- freestanding (001)-oriented film of θ-phase Al2O3 (C2/m, 4 cation layers thick), bare slab, Miller indices for a 11.8 × 2.9 × 5.6 Å cell: r2SCAN+rVV10 (remark: not checked against measurements; it may have no barrier to the lower form; only metastable) mean bond length of oxygen with 2 cation neighbours on the face of lower vacuum level E_vac 1.76 angstrom, mean Bader partial charge of O with cation coordination number 2 at the lower-vacuum-level termination -1.64 e, mean bond length of oxygen with 3 cation neighbours on the face of lower vacuum level E_vac 1.90 angstrom, mean Bader partial charge of O with cation coordination number 3 at the lower-vacuum-level termination -1.65 e
- acetic acid adsorbed on AlN(10-10), with one OH on each top Al and one H on each top N, coverage 1.08 per nm², intact: r2SCAN+rVV10 (remark: not checked against measurements; the surface is metastable, as it has a lower form) Ead (negative values indicate attraction to the surface) -0.90 eV
- reaction Cu(hfac)(cod)(g) + 3/2 [Al(CH3)2Cl]2(g) + 10 H2(g) → CuAl(s) + 2 Al(CH3)3(g) + cod(g) + CH3CCH(g) + C2H4(g) + 3 HCl(g) + 2 H2O(g) + 6 HF(g), cod: 1,5-cyclooctadiene, hfac: hexafluoroacetylacetonate: optB88-vdW//rev-vdW-DF2 (remark: this method missed its lab check, putting depositions too far uphill) E_elec(products) − E_elec(reactants) 3.05 eV, reaction free energy at 200 °C with each gas at 1 bar 0.19 eV, reaction free energy at 300 °C with each gas at 1 bar -0.61 eV, reaction free energy at 400 °C with each gas at 1 bar -1.37 eV
- the reaction Cu(acac)2(g) + SiH4(g) → Cu(s) + SiH3OC(CH3)(CHC(CH3)(O))(g) + CH3CHCH2(g) + 1/2 C2H4(g) + CO2(g), acac: acetylacetonate: optB88-vdW//rev-vdW-DF2 (remark: this method missed its lab check, putting depositions too far uphill) E_elec(products) − E_elec(reactants) -0.69 eV, reaction free energy at 200 °C with each gas at 1 bar -1.88 eV, reaction free energy at 300 °C with each gas at 1 bar -2.13 eV, reaction free energy at 400 °C with each gas at 1 bar -2.37 eV